First-principles data

SevenNet-l3i5 (machine-learned potential) gives Fe4CoZn5 (P4/mmm) (remark: without LO-TO splitting) a top zone-centre optical mode of 274 1/cm.

HSE06 predicts that Ge1 Ta1 V1 (Imma) (uniaxially strained by -2.4% along [100]) has a V/N of 14.7 A^3/atom.

rSCAN predicts that Br2 Cl4 Hf1 Na2 (C2/m) (remark: doubtful: it includes the strain energy of another functional's geometry) has a ΔHf of -1.97 eV per atom.

LDA predicts that ordered Hg0.5Zn0.5PbSe0.5Te1.5 (Pmm2) has a ΔHf of -0.14 eV per atom.

HSE06 gives Al2 Mg3 P4 (C2/c) (at p = 6 GPa) a computed lowest direct band-gap energy E_dir of 2.033 eV and an optical transition energy (median) of 5.476 eV.

PET-OMAD-S (machine-learned potential) gives Au1 Ga1 Sc1 (Imm2) a bulk modulus B0 of 106 GPa.

HSE06 gives Cu4 Pb1 S4 Se2 Sn1 (Cm) (remark: doubtful: it includes the strain energy of another functional's geometry) a ΔHf of -0.34 eV per atom.

r²SCAN gives Co1 Sc5 (C2/m) ((001)-plane biaxial strain: -0.5%) a V/N of 21.5 A^3/atom.